First-principles data

formula & symmetry & theory & average DOS within approximately ±0.4 eV of the Fermi level [states/eV per atom] & max. atomic spin moment m$_s$ [Bohr magnetons] \\
\hline
Fe$_2$ZnGa & I4/mmm & HISS & 0.247 & 2.997 \\